First-principles data

LiFeI4 [P2/m], spins alternating (100) planes
functional: MS1
remark: doubtful: a label or description may not fit the structure that was computed
net magnetic moment: 0.0 μB/atom

Mn2S3 [R-3c], at 3 GPa
functional: HSE
net magnetic moment: 0.0 μB/atom

RuCo2NiIrAl5 [Amm2]
functional: SOGGA
net magnetic moment: 0.0 μB/atom

LiNi5 [R32]
functional: GGA-PBEsol
net magnetic moment: 0.4 μB/atom